a-HfO2 (6.7 OH/nm²), tetrakis(dimethylamido)hafnium adsorbed on a full inhibitor layer of butylamine (bound by BuNH2 + OH* → C4H10N* + H2O; 4.2 per nm²), less one molecule per cell,, A = 1.19 nm² per cell; transition-state theory on r2SCAN+rVV10 (remark: not checked against measurements; one patch of a glass that a learned potential made; the adsorbed precursor has a lower state, perhaps behind a barrier; with estimated vibrations); Arrhenius Ea for molecular desorption at 250 °C: 0.77 eV; lg(A/s⁻¹) for desorption of the undissociated molecule, T = 250 °C: 19.1; log10 of the first-order rate constant for molecular desorption in s⁻¹ at 150 °C: 9.8; log10 of the first-order rate constant for molecular desorption in s⁻¹ at 250 °C: 11.6; log10 of the first-order rate constant for molecular desorption in s⁻¹ at 350 °C: 12.8
Pt(111) (clean surface), tetrakis(dimethylamido)hafnium adsorbed, A = 1.07 nm² per cell; transition-state theory on optB88-vdW//r2SCAN+rVV10 (remark: not checked against measurements; its electronic state is in doubt); Arrhenius Ea for molecular desorption at 250 °C: 3.56 eV; log10 of the first-order rate constant for molecular desorption in s⁻¹ at 150 °C: -18.7; log10 of the first-order rate constant for molecular desorption in s⁻¹ at 250 °C: -10.6; log10 of the first-order rate constant for molecular desorption in s⁻¹ at 350 °C: -5.1; log10 of the first-order rate constant for molecular desorption in s⁻¹ at 450 °C: -1.1
W(110) (clean surface), HfCl4 adsorbed on a full inhibitor layer of 1-hexene (bound by BuCHCH2 → C6H11* + ½ H2; 3.4 per nm²), less one molecule per cell,, A = 1.48 nm² per cell; transition-state theory on rev-vdW-DF2//r2SCAN+rVV10 (remark: not checked against measurements; it binds more strongly between the inhibitors; rates may be too high at low temperature; with estimated vibrations); Arrhenius Ea for molecular desorption at 250 °C: 0.45 eV; log10 of the first-order rate constant for molecular desorption in s⁻¹ at 150 °C: 11.1; log10 of the first-order rate constant for molecular desorption in s⁻¹ at 250 °C: 12.2; log10 of the first-order rate constant for molecular desorption in s⁻¹ at 350 °C: 12.8
a-SiO2 (4.1 OH/nm²), dimethylbis(methylcyclopentadienyl)hafnium adsorbed on a full inhibitor layer of bis(dimethylamino)dimethylsilane (bound by SiMe2(NMe2)2 + H* → SiC4H12N* + C2H7N; 2.1 per nm²), A = 1.45 nm² per cell; transition-state theory on ωB97M-V//r2SCAN+rVV10 (remark: not checked against measurements; one patch of a glass that a learned potential made; the slab has a lower form; with estimated vibrations); Arrhenius Ea for molecular desorption at 250 °C: 0.90 eV; log10 of the first-order rate constant for molecular desorption in s⁻¹ at 150 °C: 7.7; log10 of the first-order rate constant for molecular desorption in s⁻¹ at 250 °C: 9.7; log10 of the first-order rate constant for molecular desorption in s⁻¹ at 350 °C: 11.1
a-Si3N4 with 4.3 NH2/nm² and 4.3 NH/nm², MoO2Cl2 adsorbed on a full inhibitor layer of dichlorodimethylsilane (bound by SiMe2Cl2 + H* → SiC2H6Cl* + HCl; 2.6 per nm²), A = 1.16 nm² per cell; transition-state theory on HSE06-D3(BJ)//r2SCAN+rVV10 (remark: not checked against measurements; one patch of a glass that a learned potential made; the slab has a lower form; with estimated vibrations); Arrhenius Ea for molecular desorption at 400 °C: 0.96 eV; log10 of the first-order rate constant for molecular desorption in s⁻¹ at 250 °C: 9.5; log10 of the first-order rate constant for molecular desorption in s⁻¹ at 400 °C: 11.6; log10 of the first-order rate constant for molecular desorption in s⁻¹ at 550 °C: 12.9
amorphous MoO3 with 4.1 × 10¹⁴ OH/cm² (model of Mo native oxide), acetic acid adsorbed, A = 1.46 nm² per cell; transition-state theory on HSE06-D3(BJ)//r2SCAN+rVV10 (remark: not checked against measurements; one patch of a glass that a learned potential made); Arrhenius Ea for molecular desorption at 250 °C: 0.83 eV; log10 of the first-order rate constant for molecular desorption in s⁻¹ at 150 °C: 7.6; log10 of the first-order rate constant for molecular desorption in s⁻¹ at 250 °C: 9.6; log10 of the first-order rate constant for molecular desorption in s⁻¹ at 350 °C: 10.8; log10 of the first-order rate constant for molecular desorption in s⁻¹ at 450 °C: 11.7
Cu2O(100) with 5.6 bridging OH/nm² (model of native copper oxide), MoCl5 adsorbed on a full inhibitor layer of (dimethylamino)trimethylsilane (bound by SiMe3(NMe2) + H* → SiC3H9* + C2H7N; 2.8 per nm²), less one molecule per cell,, A = 1.43 nm² per cell; transition-state theory on r2SCAN+rVV10 (remark: not checked against measurements; with estimated vibrations); Arrhenius Ea for molecular desorption at 400 °C: 2.43 eV; lg(A/s⁻¹) for desorption of the undissociated molecule, T = 400 °C: 16.6; log10 of the first-order rate constant for molecular desorption in s⁻¹ at 250 °C: -6.8; log10 of the first-order rate constant for molecular desorption in s⁻¹ at 400 °C: -1.6; log10 of the first-order rate constant for molecular desorption in s⁻¹ at 550 °C: 1.7
bare Mo(110), MoCl5 adsorbed on a full inhibitor layer of pinacolborane (bound by HBpin → BC6H12O2* + ½ H2; 2.6 per nm²), less one molecule per cell,, 1.54 nm² cell; transition-state theory on optB88-vdW//r2SCAN+rVV10 (remark: not checked against measurements; with estimated vibrations); Arrhenius Ea for molecular desorption at 400 °C: 6.13 eV; log10 of the first-order rate constant for molecular desorption in s⁻¹ at 250 °C: -41.0; log10 of the first-order rate constant for molecular desorption in s⁻¹ at 400 °C: -27.8; log10 of the first-order rate constant for molecular desorption in s⁻¹ at 550 °C: -19.5
amorphous Si2N2O substrate exposing 1.7 NH2, 3.4 OH and 3.4 NH sites per square nanometer, GeCl4 adsorbed, A = 1.18 nm² per cell; transition-state theory on rev-vdW-DF2//r2SCAN+rVV10 (remark: not checked against measurements; includes a surface proton's move; one patch of a glass that a learned potential made; the slab has a lower form); Arrhenius Ea for molecular desorption at 250 °C: 0.49 eV; log10 of the first-order rate constant for molecular desorption in s⁻¹ at 150 °C: 11.7; log10 of the first-order rate constant for molecular desorption in s⁻¹ at 250 °C: 12.8
a-Al2O3 (7.2 OH/nm²), MoO2Cl2 adsorbed on a full inhibitor layer of tris(dimethylamino)(methyl)silane (bound by SiMe(NMe2)3 + H* → SiC5H15N2* + C2H7N; 1.8 per nm²), less one molecule per cell,, A = 1.11 nm² per cell; transition-state theory on HSE06-D3(BJ)//r2SCAN+rVV10 (remark: not checked against measurements; one patch of a glass that a learned potential made; the slab has a lower form; with estimated vibrations); Arrhenius Ea for molecular desorption at 400 °C: 1.51 eV; log10 of the first-order rate constant for molecular desorption in s⁻¹ at 250 °C: 3.3; log10 of the first-order rate constant for molecular desorption in s⁻¹ at 400 °C: 6.6; log10 of the first-order rate constant for molecular desorption in s⁻¹ at 550 °C: 8.6
clean TiN(100), MoCl5 adsorbed on a full inhibitor layer of acetic acid (bound by AcOH → C2H3O2* + ½ H2; 5.6 per nm²), less one molecule per cell,, A = 1.78 nm² per cell; transition-state theory on optB88-vdW//r2SCAN+rVV10 (remark: not checked against measurements; with estimated vibrations); Arrhenius Ea for molecular desorption at 400 °C: 3.11 eV; log10 of the first-order rate constant for molecular desorption in s⁻¹ at 250 °C: -10.8; log10 of the first-order rate constant for molecular desorption in s⁻¹ at 400 °C: -4.0; log10 of the first-order rate constant for molecular desorption in s⁻¹ at 550 °C: 0.2
Cu(111) (clean surface), HfCl4 adsorbed on a full inhibitor layer of 2,2,6,6-tetramethyl-3,5-heptanedione (enol) (bound by Hthd → C11H19O2* + ½ H2; 1.3 per nm²), A = 1.48 nm² per cell; transition-state theory on optB88-vdW//r2SCAN+rVV10 (remark: not checked against measurements; the inhibitors move aside, over an unknown barrier; with estimated vibrations); Arrhenius Ea for molecular desorption at 250 °C: 0.64 eV; log10 of the first-order rate constant for molecular desorption in s⁻¹ at 150 °C: 8.8; log10 of the first-order rate constant for molecular desorption in s⁻¹ at 250 °C: 10.3; log10 of the first-order rate constant for molecular desorption in s⁻¹ at 350 °C: 11.3